revPBE gives the (11-20) surface of WC-type NbN (space group P-6m2) (10.3 Å film) (remark: doubtful: it includes the strain energy of another functional's geometry) a surface energy of 2.71 J/m².
PBEsol predicts that ordered Hg0.5Zn0.5S (space group Cm) has a bulk modulus of 70 GPa.
HSE06@PBE gives the (100) face of LiBGeO4 (space group I-4) (9.1-Å-thick slab) an ionization potential of 8.56 eV.
r2SCAN+rVV10 predicts that Nb substituting for W in a sheet of WTe2 (25% Nb) has a density of states within about 0.4 eV of the Fermi level of 0.256 states/eV per atom.
PBE predicts that C substituting for N (site 2 of 4) in Sc2AlN3 (space group P2/m) (4.17% C) has a lattice constant a of 5.407 Å, a lattice constant b of 3.115 Å, a lattice constant c of 7.608 Å, a mean distance from the doped site to its 6 nearest neighbours of 2.197 Å and a change in volume per atom of 0.485 %.
PBEsol predicts that YGaSc3InN6 (space group Cm) has a hole mass (harmonic mean over directions) of 0.599 m_e and an energy of mixing from Y2Sc3InN6 and Ga2Sc3InN6 in the Cm structure of 8.021 meV/atom.
LDA gives the (10-10) face of Na3As-type trisodium antimonide (4.6-Å-thick slab) an electron affinity of 2.60 eV. Experimentally, Na3Sb (hexagonal, P63/mmc) has an electron affinity of 2.5 eV (n-type).
PBEsol gives the (100) face of V2Al5 (space group P4/mbm) (9.0-Å-thick slab) a surface energy of 2.08 J/m².
PBEsol predicts that ordered Ba0.5Sr0.25Ca0.25TiO3 (space group I4/mmm) has an energy of formation of -3.23 eV per atom.
PBE0@PBE predicts that a (001) film of ZrGeO4 (about 10 Å thick) has an electron affinity of 2.57 eV.
PBE+D3(BJ) predicts that the neutral point defect Se_Mo in TaMoS2Se2 (space group P3m1) (pure-element reservoirs, 24-atom supercell) has a defect formation energy of 5.02 eV.
SevenNet-l3i5 (machine-learned potential) gives the point defect Sb_Si (site 2 of 2) in alpha-trisilicon tetranitride (substitution level 1/12) a substitution energy of 5.67 eV.
PBEsol predicts that PtNiTe2 (space group R3m) (remark: doubtful) has an energy of formation of -0.18 eV per atom.
Stillinger-Weber (force field) gives Hg2Zn3S4Se (space group Imm2) (remark: without LO-TO splitting) a top optical phonon of 446 cm⁻¹.
PBEsol predicts that the (010) face of baddeleyite-type titania (7.3-Å-thick slab) has an ionization potential of 5.72 eV. In the lab, TiO2 (phase not stated) shows an ionisation energy of 7.3 eV.
PBE predicts that the (010) face of CdZn2O3 (space group Imm2) (20.4-Å-thick slab) has a mean distance to the nearest neighbour of 2.008 Å, a distance between the film's outermost nuclei of 18.88 Å and a shortest distance between two atoms of 1.879 Å.